Simulation summary

Li3NbSeTe3 (R3m)
functional: MACE-MPA-0+D3(BJ) (machine-learned potential)
atomic volume: 31.6 A^3/atom

NbS2 (R-3m), -3% uniaxial strain along [11-20]
functional: rVV10
atomic volume: 20.1 A^3/atom